Calculations on an ordered monolayer of the carboxylic acid C9H18O2 (R-COOH → RCOO* + ½ H2, R = octyl) on pristine (111) facet of Ni (4.81 molecules per square nanometre, with 1 in the computational cell) with r²SCAN+rVV10 on rev-vdW-DF2 geometries (remark: not checked against measurements) yield a ΔE_rxn per molecule (vs uncoated surface + gas, negative if favourable) of -1.77 eV and a work function of the unfunctionalized surface of 5.00 eV.
With r²SCAN+rVV10, we obtain for one Ne atom in vitreous SnO2 (at one cell's bottleneck, in a ring of 5 Sn and 5 O atoms, centred 1.64 Å from the nearest atom of the undisturbed glass, closest contact Ne to O 2.19 Å, at the transition state) (remark: a learned potential made the glass) a q_Bader(Ne) of -0.07 e, a maximum atomic displacement of the glass of 0.58 Å and a distortion energy of the glass matrix of 1.01 eV.
With DD-r²SCAN, we obtain for the point defect Ti_Al in B3 aluminium arsenide (global-minimum configuration found for each charge state) (remark: not checked against measurements) a (−/0) CTL above the VBM of 1.77 eV, a pressure coefficient of the (0/-1) transition level relative to the valence band maximum of 22 meV/GPa and a pressure coefficient of EC − ε(0/-1) of -40 meV/GPa.
With r2SCAN meta-GGA, we obtain for (111) cleavage with P replacing Si atoms at the fracture plane in elemental silicon (Fd-3m) (7.8 P atoms/nm² (1 per primitive in-plane cell), charge-neutral supercell, cleaved between atomic layers 2.36 Å apart) a cleavage stress σ at an opening of 2.2 Å (unrelaxed) of 0.58 GPa.